{"formula": "In2O3 model cluster InF2(H2O)-OIn(OH)2(H2O) at the first transition state of its indium–oxygen bond cleavage by HCl in aqueous medium", "case": "3 further explicit waters, etchant at 1 mol/L, its parts already together, a path on which the metal first binds the new group; at this point: In-Cl forms", "xc": "B3LYP-D4/C-PCM", "In-O distance (bond to the leaving group) [Å]": 2.110, "magnitude of the imaginary frequency [cm-1]": 63, "In-Cl distance (forming bond) [Å]": 3.331, "angle between the forming bond and the bond to the leaving group [degrees]": 64}
{"formula": "gaseous In(OEt)", "case": "name: ethoxoindium", "xc": "ωB97X-D3(BJ)", "In-O distance [Å]": 2.018}
{"formula": "the transition state in the aqueous cleavage of the In-O bond of In(OH)2(H2O)-OSn(OH)3 (a cluster model of an oxide of In, Ga, Zn or Sn, such as IGZO or ITO) by OH⁻", "case": "3 further explicit waters, etchant at 1 mol/L, hydrolysis; at this point: In-O breaks", "xc": "B3LYP-D4/C-PCM", "In-O distance (bond to the leaving group) [Å]": 3.169, "magnitude of the imaginary frequency [cm-1]": 57}
{"formula": "first TS on the In–O cleavage pathway for Cl⁻ attack on the In2O3 model cluster In(OH)2(H2O)-OIn(OH)2(H2O) in aqueous solution", "case": "3 further explicit waters, etchant at 1 mol/L, a path on which the metal first binds the new group; at this point: In-Cl forms", "xc": "B3LYP-D4/C-PCM", "In-O distance (bond to the leaving group) [Å]": 2.146, "magnitude of the imaginary frequency [cm-1]": 63, "In-Cl distance (forming bond) [Å]": 3.101, "angle between the forming bond and the bond to the leaving group [degrees]": 69}
{"formula": "fourth transition state in the aqueous cleavage of the In-O bond of [In(OH)3-OSi(OH)3]⁻ (a cluster model of a silicate of In) by HF2⁻", "case": "3 further explicit waters, etchant at 1 mol/L, a path on which the metal first binds the new group; at this point: In-O breaks", "xc": "B3LYP-D4/C-PCM", "remark": "continuum solvation is poor at so high a charge", "In-O distance (bond to the leaving group) [Å]": 3.030, "magnitude of the imaginary frequency [cm-1]": 44}
{"formula": "first TS on the In–O cleavage pathway for F⁻ attack on the In2O3 model cluster InF2(H2O)-OIn(OH)2(H2O) in aqueous solution", "case": "3 further explicit waters, etchant at 1 mol/L, a path on which the metal first binds the new group; at this point: In-F forms", "xc": "B3LYP-D4/C-PCM", "In-O distance (bond to the leaving group) [Å]": 2.181, "magnitude of the imaginary frequency [cm-1]": 92, "In-F distance (forming bond) [Å]": 2.983, "angle between the forming bond and the bond to the leaving group [degrees]": 82}
{"formula": "third transition state in the aqueous cleavage of the In-O bond of [In(OH)3-OSi(OH)3]⁻ (a cluster model of a silicate of In) by H3PO4", "case": "3 further explicit waters, etchant at 1 mol/L, a path on which the metal first binds the new group; at this point: In-O breaks", "xc": "B3LYP-D4/C-PCM", "In-O distance (bond to the leaving group) [Å]": 3.265, "magnitude of the imaginary frequency [cm-1]": 71}
{"formula": "gaseous In(acac)⁺", "case": "doublet, cation of: (acetylacetonato)indium", "xc": "ωB97X-D3(BJ)", "In-O distance (center to ligand) [Å]": 2.493, "O-In-O angle [degrees]": 70}
{"formula": "the second transition state in the aqueous cleavage of the In-O bond of In(OH)F(H2O)-OIn(OH)2(H2O) (a cluster model of In2O3) by F⁻", "case": "3 further explicit waters, etchant at 1 mol/L, a path on which the metal first binds the new group; at this point: In-O breaks", "xc": "B3LYP-D4/C-PCM", "In-O distance (bond to the leaving group) [Å]": 3.123, "magnitude of the imaginary frequency [cm-1]": 75}
{"formula": "the third transition state in the aqueous cleavage of the In-O bond of In(OH)2(H2O)-OGa(OH)2(H2O) (a cluster model of an oxide of In, Ga, Zn or Sn, such as IGZO or ITO) by HF2⁻", "case": "3 further explicit waters, etchant at 1 mol/L, a path on which the metal first binds the new group; at this point: In-O breaks", "xc": "B3LYP-D4/C-PCM", "In-O distance (bond to the leaving group) [Å]": 3.331, "magnitude of the imaginary frequency [cm-1]": 64}
{"formula": "second transition state in the aqueous cleavage of the In-O bond of In(OH)2(H2O)-OGa(OH)2(H2O) (a cluster model of an oxide of In, Ga, Zn or Sn, such as IGZO or ITO) by HCl", "case": "3 further explicit waters, etchant at 1 mol/L, its parts already together, a path on which the metal first binds the new group; at this point: In-O breaks", "xc": "B3LYP-D4/C-PCM", "In-O distance (bond to the leaving group) [Å]": 2.946, "magnitude of the imaginary frequency [cm-1]": 127}
{"formula": "first intermediate in the aqueous cleavage of the In-O bond of [In(OH)3-OSi(OH)3]⁻ (a cluster model of a silicate of In) by HF2⁻", "case": "3 further explicit waters, etchant at 1 mol/L, a path on which the metal first binds the new group; at this point: with the bond whole and a new group other than water on the metal", "xc": "B3LYP-D4/C-PCM", "remark": "continuum solvation is poor at so high a charge", "In-O distance (bond to the leaving group) [Å]": 2.072, "In-F distance (new bond) [Å]": 2.110, "angle between the new bond and the bond to the leaving group [degrees]": 94}
{"formula": "second TS of F⁻-induced In–O bond scission in aqueous In(OH)2(H2O)-OIn(OH)2(H2O) (a molecular model of In2O3)", "case": "3 further explicit waters, etchant at 1 mol/L, a path on which the metal first binds the new group; at this point: In-O breaks", "xc": "B3LYP-D4/C-PCM", "In-O distance (bond to the leaving group) [Å]": 2.936, "magnitude of the imaginary frequency [cm-1]": 111}
{"formula": "first transition state in the aqueous cleavage of the In-O bond of [In(OH)3-OSi(OH)3]⁻ (a cluster model of a silicate of In) by F⁻", "case": "3 further explicit waters, etchant at 1 mol/L, a path on which the metal first binds the new group; at this point: In-F forms", "xc": "B3LYP-D4/C-PCM", "remark": "continuum solvation is poor at so high a charge", "In-O distance (bond to the leaving group) [Å]": 2.079, "magnitude of the imaginary frequency [cm-1]": 91, "In-F distance (forming bond) [Å]": 2.752, "angle between the forming bond and the bond to the leaving group [degrees]": 79}
{"formula": "gaseous InOI", "case": "name: iodooxoindium", "xc": "ωB97X-D3(BJ)", "In-O distance [Å]": 1.824, "In-I distance [Å]": 2.549, "I-In-O angle [degrees]": 180}
{"formula": "second transition state in the aqueous cleavage of the In-O bond of [In(OH)3-OSi(OH)3]⁻ (a cluster model of a silicate of In) by HF", "case": "3 further explicit waters, etchant at 1 mol/L, a path on which the metal first binds the new group; at this point: 2 H transfers", "xc": "B3LYP-D4/C-PCM", "In-O distance (bond to the leaving group) [Å]": 2.244, "magnitude of the imaginary frequency [cm-1]": 234}